bare Ru(0001), reaction Ru(EtCp)2 → C14H17Ru* + H* (by C-H scission; Ru(EtCp)2 = bis(ethylcyclopentadienyl)ruthenium) at a full inhibitor layer of aniline (bound by aniline → C6H6N* + ½ H2; 1.9 per nm²), 1.57 nm² cell, gas at 10 Pa / transition-state theory on optB88-vdW//r2SCAN+rVV10 (remark: not checked against measurements; assumes that the H is carried off; with estimated vibrations) / log10 of the net rate per site in s⁻¹, ignoring competing reactions (150 °C) 4.2 / log10 of the net rate per site in s⁻¹, ignoring competing reactions (250 °C) 4.1 / log10 of the net rate per site in s⁻¹, ignoring competing reactions (350 °C) 4.1
amorphous Si3N4 with 4.3 NH2 and 4.3 NH per nm², reaction N-H* + HfCl4 → N-HfCl3* + HCl (first ligand exchange), A = 1.16 nm² per surface cell / ωB97M-V//r2SCAN+rVV10 (remark: not checked against measurements; one patch of a glass that a learned potential made) / adsorption energy before reaction (negative if bound) -2.29 eV
aqueous cleavage of the Ge-Si bond of Ge(OSiH3)3-SiH3 (a cluster model of SiGe under its native oxide) by HF, 3 more waters included explicitly, 1 mol dm⁻³ etchant, proceeds directly with no adduct / ωB97M-V/SMD//B3LYP-D4 (remark: this method missed its lab check; the change with temperature is unreliable; ωB97M-V's barriers for Ge and SiGe are far above those from measured etch rates) / Gibbs energy barrier at 80 °C (largest rise from the reactants or any minimum reached first) 206.0 kJ/mol / log10 of the Eyring rate per bond in s⁻¹ (80 °C, 1 mol/L of etchant) -17.6
interstitial H in a stack of amorphous SiO2 sandwiched between Mo(110) electrodes, with an excess of 1.8 O per nm², 1.0 Å from the outermost electrode layer at interface 1, areal density 8.9×10¹³ cm⁻² / DFT-HSE06 (remark: one site in one model; not checked against measurements) / formation energy at the electrode's Fermi level (against H2 molecules) -0.77 eV
low-density amorphous structure of InGaZnO4 at 5.53 grams per cubic centimetre, Ga atom (bonded to 4 O at 1.82 to 1.89 Å) (the lower in coupling of 2 such), quenched structure 6, no defects / HSE06 on r2SCAN geometries (remark: such values missed their lab check; a learned potential made the glass; the sign means little, as η is near 1) / quadrupole coupling C_Q of ⁷¹Ga 14.4 MHz
an isolated pair of neutral Na and Cs atoms, lowest electronic state found, spin-unrestricted / scalar-relativistic r2SCAN / expectation value of S² (1.2 Å apart) 0.00 / expectation value of S² (1.3 Å apart) 0.00 / expectation value of S² (1.4 Å apart) 0.00 / expectation value of S² (1.5 Å apart) 0.00 / expectation value of S² (1.6 Å apart) 0.00 / expectation value of S² (1.8 Å apart) 0.00
gas-phase ion-pair formation e⁻ + Si(nPr)F2 → Si(nPr)F⁺ + F⁻ + e⁻ / CCSD(T)//ωB97X-D3(BJ) (remark: not checked against measurements) / thermochemical threshold energy at 0 K 10.23 eV
amorphous In-Ga-Zn oxide (In:Ga:Zn = 4:2:3), In atom (bonded to 6 O; 2.77 Å from the defect) (the lower in coupling of 2 such) at interstitial H (charge -1; as a hydroxyl; nearest metals Zn at 2.4 Å, Zn at 2.6 Å, Ga at 2.7 Å, In at 2.8 Å and In at 2.8 Å) / DFT-r2SCAN (remark: such values missed their lab check, which had only other elements; a learned potential made the glass; metals trap two of the electrons, and in HSE06 such forms are almost never as stable as charge +1) / quadrupole coupling C_Q of ¹¹⁵In -174 MHz / field-gradient asymmetry η 0.21
polar o-ZrO2 with 6.25% of the cations replaced by Al and 1.56% of the O sites left vacant as compensation, (111) film, in-plane biaxial strain 0%, a single quasi-random Zr30Al2O63 configuration / r2SCAN+rVV10 / mean Born effective charge of Al 3.37 e / mean Born effective charge of Zr 5.33 e / mean Born effective charge of O -2.64 e
gas-phase dissociative electron attachment e⁻ + n-C5H12 → nBu⁻ + CH3, parent molecule: pentane / B2GP-PLYP-D3(BJ)//ωB97X-D3(BJ) (remark: not checked against measurements) / thermochemical threshold energy at 0 K 3.78 eV
rhombohedral BaTiO3 (#160), Ti-site Cr (Cr_{Ti}) / DFT-HSE06 (remark: this charge state isn't settled) / distance from the Cr atom to its nearest neighbour, O (charge +2) 1.65 Å / displacement of the Cr atom from the lattice site (charge +2) 0.19 Å / distance from the Cr atom to its nearest neighbour, O (charge +1) 1.72 Å / displacement of the Cr atom from the lattice site (charge +1) 0.17 Å / distance from the Cr atom to its nearest neighbour, O (charge 0) 1.77 Å / displacement of the Cr atom from the lattice site (charge 0) 0.05 Å
one K adatom on free-standing graphene with a V2(H)4 divacancy, i.e. one H bonded to each of the 4 rim atoms, adsorbed state, 74-atom supercell of the sheet / r2SCAN+rVV10 / work function (on the atom's side) 2.64 eV
HfO2 on Si(001) with an interfacial SiO2 layer, Si atom (bonded to 3 O at 1.62 to 1.67 Å and 1 Si at 2.39 Å; 1.3 Å from the defect's centre; 2.5 Å into the amorphous SiO2 from the Si/SiO2 interface at the channel's lower face) at an O vacancy (charge 0; 2.2 Å into the amorphous SiO2 from the Si/SiO2 interface at the channel's lower face) in a stack / PBEsol ΔSCF on HSE06 geometries (remark: atoms' shifts narrowly missed their lab check; one small model of the interface; the frozen core made Si's shifts 12% too large in test molecules; includes this model's interface dipole) / core-level Si 2p binding-energy shift (relative to the mean line inside the Si without the defect) 2.25 eV / initial-state part of the Si 2p shift (relative to the mean line inside the Si without the defect) 0.79 eV / final-state (screening) part of the Si 2p shift (relative to the mean line inside the Si without the defect) 1.46 eV
silver cluster containing 5 atoms, supported on tantalum(110), no reaction with the surface / r2SCAN+rVV10 (remark: this method missed its lab check) / energy of the heaped or upright form less the flat-lying form 1.20 eV
interstitial C at the coincidence interface of B20 CoSi(001) with Ru(0001), A = 0.96 nm² per solute, coincidence lattice of 5:15 surface meshes, azimuthal rotation 11.6°, Ru strained by 2.5% and -1.4% / DFT-PBEsol (remark: the same calculation in r2SCAN missed its lab check; an idealized interface, with no sites tried inside the Ru; the interface was relaxed in a higher electronic state; the conductor would break within itself first) / Rice-Wang change in the work of separation per solute atom (negative if embrittling) (solute on the Ru fracture surface) -0.92 eV
RuH2 surface species on a RuAl(100) slab with aluminum termination / RPBE//rev-vdW-DF2 (remark: the same calculation in rev-vdW-DF2 missed its lab check) / formation energy (against Ru(s) and H2(g)) -0.16 eV